Computed values

PET-OMat-S (machine-learned potential) predicts that LuLaIr6B4 in P6/mmm has an elastic constant C44 of 119.1 GPa.
LDA predicts that rhombohedral Ti₄HfCN₄ in R3m, no. 160 (biaxial ε∥ = -1.5%, (0001) plane) has a lattice constant a of 2.971 Å, a lattice constant c of 37.20 Å, a density of 7.672 g/cm³, a mean distance to the nearest neighbour of 2.106 Å, a shortest distance from C to its first shell of neighbours of 2.098 Å and a longest distance from C to its first shell of neighbours of 2.101 Å.
PBEsol gives AlB2-type hafnium diboride in P6/mmm, no. 191 (+3% strain applied along the [0001] axis) a lowest optical phonon at the zone centre (negative if imaginary) of 430.3 cm⁻¹.
optB88-vdW predicts that rhombohedral TiSiC₂ in R3m, no. 160 (biaxial ε∥ = +1%, (0001) plane) has a calculated band gap of 1.31 eV.
WC gives monoclinic Hf₂ZrTiO₈ in P2/m, no. 10 (+1.5% strain applied along the [001] axis) a hole mass (harmonic mean over directions) of 2.011 m_e.
PBEsol predicts that Ga4AlBN6 in P3m1 has a formation energy of -0.66 eV/atom.
PBEsol predicts that tetragonal CoPdGe in P4/nmm, no. 129 (at the lattice parameters of TiPdGe) has a density of states within about 0.2 eV of the Fermi level of 1.061 states/eV per atom, a spin polarisation near the Fermi level of -72.79 % and a largest spin moment on one atom of 0.793 μB.
MACE-MPA-0 (machine-learned potential) predicts that V2WHf2C5 in R-3m has a bulk modulus of 317 GPa.
GFN1-xTB (tight binding) gives monoclinic Ir₇Ni in C2/m, no. 12 (biaxial ε∥ = +1.2%, (100) plane) a volume of 15.1 Å³/atom.
PBE gives Si2CGe in Cm (-1.2% biaxial strain in the (010) plane) a lattice constant a of 11.38 Å, a lattice constant b of 3.471 Å, a lattice constant c of 6.173 Å, a density of 3.890 g/cm³, a mean distance to the nearest neighbour of 2.029 Å and a shortest distance from C to its first shell of neighbours of 1.904 Å.
PBEsol gives orthorhombic InGaPSb in Pmm2, no. 25 (biaxial ε∥ = +1.6%, (010) plane) an energy relative to the unstrained cell of 4.702 meV/atom and a mean in-plane stress, positive in tension of 1.783 GPa.
MACE-MPA-0 (machine-learned potential) predicts that orthorhombic ordered Ta₀.₅Nb₀.₅Mo in Cmm2, no. 35 has a lowest optical phonon at the zone centre (negative if imaginary) of 87.92 cm⁻¹.